Simulation summary

At the r²SCAN on HSE06 geometries level, a B-on-Si substitution next to a C-on-O substitution (B_{Si}–C_{O}) in quartz (silica) [P3₂21] (Q = -1, S = 1, ~C1) (remark: such values missed their lab check; not corrected for spin contamination) shows a zero-field splitting D (spin-spin part only) of 24564 MHz and a size of the zero-field splitting E (spin-spin part only) of 184 MHz.

According to PBEsol on HSE06 geometries, a N-on-C substitution next to a Si monovacancy (N_{C}–V_{Si}) in 4H-silicon carbide [P6₃mc] (4H phase, -1 charge state, spin-1 state, on the C h site and the Si k site, near-Cs symmetry) (remark: such values missed their lab check; not corrected for spin contamination) has a zero-field splitting D (spin-spin part only) of 1700 MHz and a size of the zero-field splitting E (spin-spin part only) of 161 MHz.

At the HSE06 level, substitutional O next to a lattice vacancy (O_{C}–V_{C}) in diamond (carbon) (charge state -2, S = 1, approximately Cs symmetry) (remark: such values missed their lab check; not corrected for spin contamination) shows a zero-field splitting D (spin-spin part only) of 3348 MHz and a size of the zero-field splitting E (spin-spin part only) of 219 MHz.